DFT results

With r2SCAN, we obtain for La2CoNi (space group Amm2, no. 38) a theoretical density of 6.81 g cm⁻³, a formation energy ΔEcp relative to the most competing phases of 89 meV atom⁻¹, an energy of cohesion of 4.39 eV atom⁻¹ and a DOS at EF of 0.66 per eV per atom.